First-principles data

r²SCAN+rVV10 shifted to the HSE06 gap run on Sr₅Sb₄ (#64) finished: refractive index at 589 nm for light polarized along a = 3.60, b-axis refractive index at 589 nm = 3.55, refractive index for 589 nm light polarised parallel to the c-axis = 3.68